First-principles data

InGaZnO4 (amorphous, quench rate = 270 K/ps), In atom (bonded to 5 O; to 6 O without the defect; 3.43 Å from the defect) at an O vacancy holding two H (charge 0; as two H on metals; the missing O was bonded to 1 In, 1 Ga and 2 Zn; nearest metals Ga at 1.9 Å, Zn at 2.1 Å, Zn at 3.1 Å, In at 3.3 Å and In at 3.4 Å); HSE06 on r²SCAN geometries (remark: such values missed their lab check, which had only other elements; a learned potential made the glass; includes a lasting rearrangement of the glass); ¹¹⁵In NQCC (C_Q) 278 MHz